Simulation summary

cyclo[C(CH3)CH2CH2CH2CH2](ads) → cyclo[C(CH3)CH2CH2CH2CH](ads) + H(ads) on Al-terminated ZrAl3(110) (D0_23 structure)
functional: harmonic transition-state theory on RPBE//rev-vdW-DF2
log10 of the forward rate constant in s⁻¹ at 200 °C: 2.5
log10 of the forward rate constant in s⁻¹ at 300 °C: 4.4
log10 of the forward rate constant in s⁻¹ at 400 °C: 5.7
log10(k_rev/s⁻¹) at 300 °C, per site at unit coverages: 5.1

the reaction Al(CH3)3* → Al(CH3)2* + CH3* on Ru(10-15) precovered with 5.9 Al per nm², 1.35 nm² cell
functional: harmonic transition-state theory on optB88-vdW//rev-vdW-DF2
remark: the same calculation in rev-vdW-DF2 missed its lab check on clean surfaces' barriers; an adsorbed state may be short-lived; it may split as it lands; no saddle, as the path falls straight to the products; may be too fast, as any rise to the separated fragments isn't counted; further bonds break past the saddle
log10 of the forward rate constant in s⁻¹ at 200 °C: 11.3
log10 of the forward rate constant in s⁻¹ at 300 °C: 11.6
log10 of the forward rate constant in s⁻¹ at 400 °C: 11.8